Computed values

trigonal MgZnO$_{2}$ [P3m1], (0001) in-plane biaxial strain of +3% | PBE | hole mass (harmonic mean over directions): 1.236 m_e
trigonal YScIn$_{2}$Al$_{2}$N$_{6}$ [P3m1], +1% strain along [0001], no Poisson relaxation | PBEsol | hole mass (harmonic mean over directions): 0.691 m_e | energy relative to the unstrained cell: 1.327 meV/atom | uniaxial stress, positive in tension: 4.037 GPa
tetragonal SrPbTi$_{2}$O$_{6}$ [P4/mmm], (001) in-plane biaxial strain of +1.5% | PBE (remark: doubtful) | hole mass (harmonic mean over directions): 1.690 m_e
cubic sodium tantalum oxide, +3% shear, axes [110] and [001] | LDA (remark: doubtful) | hole mass (harmonic mean over directions): 1.579 m_e
monoclinic TaNb$_{2}$VO$_{10}$ [Pm], +2% strain along [010], no Poisson relaxation | PBEsol+U (remark: doubtful: the differences between the cells may be largely numerical noise or rounding) | hole mass (harmonic mean over directions): 2.416 m_e
trigonal Ge$_{3}$STe$_{2}$ [P$\bar{3}$m1] | PBEsol (remark: doubtful: the gap is so narrow that the bands may be inverted) | hole mass (harmonic mean over directions): 0.032 m_e
monoclinic In$_{2}$GeSiO$_{7}$ [Cm], -0.75% uniaxial deformation along [100] | PBEsol (remark: doubtful) | hole mass (harmonic mean over directions): 2.148 m_e
monoclinic Pb$_{6}$Hg$_{2}$S$_{3}$Se$_{5}$ [Pm] | r2SCAN | hole mass (harmonic mean over directions): 0.300 m_e